{"formula": "interstitial O near the interface of SiO2 on 4H-SiC(11-20)", "case": "0.4 Å into the amorphous SiO2 from interface 2, bonded to 1 C + 2 Si at charge 0, bonded to 2 Si at charge -2", "xc": "HSE06", "remark": "one site in one model; its rebonding leaves an atom further out short of a bond; its depth differs with its charge; this method missed its lab check", "isotropic C-13 hyperfine parameter of the atom with the largest spin population, charge -1 [MHz]": 95.6}